{"formula": "Ge4As3PSe4", "sg": "P1", "xc": "rVV10", "formation energy per atom [eV per atom]": -0.08}
{"formula": "CuSrLiCl6", "sg": "P312", "xc": "SevenNet-0 (machine-learned potential)", "G_Hill [GPa]": 9.46, "Young's modulus E in the Hill approximation [GPa]": 25.68, "elastic stiffness constant C11 [GPa]": 42.65, "elastic stiffness constant C12 [GPa]": 25.81, "elastic stiffness constant C13 [GPa]": 22.29, "elastic stiffness constant C33 [GPa]": 42.56}
{"formula": "Sn3AlLu2O6", "sg": "C2/m", "xc": "MS-PBEl", "remark": "doubtful: it includes the strain energy of another functional's geometry", "formation energy per atom [eV per atom]": -2.22}
{"formula": "AuAgI2", "sg": "P6_3/mmc", "xc": "PBEsol", "remark": "doubtful", "harmonic mean of the directional hole effective masses [mₑ]": 0.659}
{"formula": "NiAs-type CuSn", "case": "+1.2% biaxial strain in the (10-10) plane", "xc": "r2SCAN", "density of electronic states g(E) within roughly 0.2 eV on either side of the Fermi level [states/eV per atom]": 0.322, "mean magnitude of the group velocity on the Fermi surface [10⁵ m/s]": 11.80, "elastic strain energy [meV atom⁻¹]": 2.119, "mean biaxial stress (tension positive) [GPa]": 1.525}
{"formula": "Al4GaInP6", "sg": "P3m1", "xc": "r2SCAN0", "computed lowest direct band-gap energy E_dir [eV]": 3.056}
{"formula": "ordered ScW0.5Mo0.5", "sg": "P4mm", "xc": "r2SCAN+SOC", "formation energy per atom [eV per atom]": 0.07}
{"formula": "TaNb5AsBi5", "sg": "Imm2", "xc": "rev-vdW-DF2", "computed bandgap [eV]": 0.00}
{"formula": "NbGaCl6", "sg": "R-3", "xc": "r2SCAN", "atomic volume [Å³ per atom]": 27.5}
{"formula": "Mg2HgSeTe2", "sg": "P1", "xc": "PBEsol", "remark": "doubtful: it relaxed to a cell whose proportions differ from the given one's by over 8%", "atomic volume [Å³ per atom]": 31.3}
{"formula": "In5Mg3Ni4", "sg": "P-43m", "xc": "PET-OMat-S (machine-learned potential)", "atomic volume [Å³ per atom]": 19.6}
{"formula": "ordered Zr0.5Ti0.5Al3", "sg": "P-6m2", "xc": "HSE06", "formation energy per atom [eV per atom]": -0.38}
{"formula": "cubic potassium zinc trifluoride", "case": "-1.5% biaxial strain in the (001) plane", "xc": "evGW0@PBEsol", "computed lowest direct band-gap energy E_dir [eV]": 10.04}
{"formula": "SnTaTiHf", "sg": "P4mm", "xc": "HSE06", "wavenumber of the lowest-lying optical phonon at the Brillouin zone centre (negative if imaginary) [cm^-1]": 126.6}
{"formula": "Br", "sg": "R-3m", "xc": "LDA", "computed lowest direct band-gap energy E_dir [eV]": 0.718}
{"formula": "wurtzite-derived Mg2SbN3", "xc": "r2SCAN", "unit cell dimension a [angstrom]": 10.26, "unit-cell parameter b [angstrom]": 5.897, "unit cell dimension c [angstrom]": 5.357, "calculated density [g/cm3]": 4.354, "mean nearest-neighbour distance [angstrom]": 2.006, "average distance between Sb and its 4 nearest neighbours [angstrom]": 1.997}
{"formula": "Ga4N2AsSb", "sg": "P3m1", "xc": "r2SCAN", "density of electronic states g(E) within roughly 0.2 eV on either side of the Fermi level [states/eV per atom]": 0.202}
{"formula": "ZrLiNO", "sg": "Pmmn", "xc": "DD-PBE0", "computed bandgap [eV]": 2.88}
{"formula": "HfZr2GeC4", "sg": "P3m1", "xc": "LDA", "computed lowest direct band-gap energy E_dir [eV]": 0.899}
{"formula": "Sn2AlCuO6", "sg": "R3", "xc": "r2SCAN", "formation energy per atom [eV per atom]": -1.84}
{"formula": "cobalt phosphosulphide", "sg": "Pmn2_1", "xc": "PBEsol", "wavenumber of the lowest-lying optical phonon at the Brillouin zone centre (negative if imaginary) [cm^-1]": 197.8}
{"formula": "2H-SiC", "sg": "P63mc", "case": "+1% uniaxial strain along [11-20], other dimensions held", "xc": "r2SCAN", "mean nearest-neighbour distance [angstrom]": 1.886, "minimum first-shell distance around Si [angstrom]": 1.886, "d_max from Si to its first coordination shell [angstrom]": 1.899}
{"formula": "AlSc3Si2", "sg": "Immm", "xc": "r2SCAN", "atomic volume [Å³ per atom]": 18.8}
{"formula": "CuFeS", "sg": "P4/nmm", "xc": "LDA", "formation energy per atom [eV per atom]": -0.23}